Calculated properties

Q: What does r²SCAN give for Pb₂GeSiO₈ (I4̄) (remark: doubtful: the result may have an error that comes from the set-up or the analysis)?
A: The mean distance from the Pb site to its first shell of neighbours is 2.248 Å.

Task: estimate the PBE result for Pb5Si3C4 (Pm).
Answer: mean distance from the Pb site to its first shell of neighbours 2.498 Å